Simulation summary

At the vdW-DF-C09 level, AlGaSe$_{5}$ in I$\bar{4}$, No. 82 shows a formation energy from the elements of -0.5 eV per atom.
According to rev-vdW-DF2, SrAg2SiS3Se in P1 (remark: doubtful: it includes the strain energy of another functional's geometry) has a formation energy from the elements of -0.9 eV per atom.